α-cristobalite SiO2(101) surface with 4.9 single silanol groups per nm², band of the bend of OH bonded to Si (mixed with the Si-O stretch of OH bonded to Si; motion of the slab's own bonds; one mode per cell) at the reacting site after the step O-Hf(C5H5)(NMe2)2* → O-HfH(C5H5)(NMe2)* + MeN=CH2 (earlier: HfCp(NMe2)3 binds at O-H and loses NMe2 as HNMe2), supercell cross-section 1.6 nm² | rev-vdW-DF2 (remark: such values missed their lab check in r2SCAN+rVV10; the product may have lower forms) | harmonic vibrational frequency 981 cm-1